- V3Al (Cmcm, orthorhombic): optB88-vdW volume per atom 13.9 Å³ per atom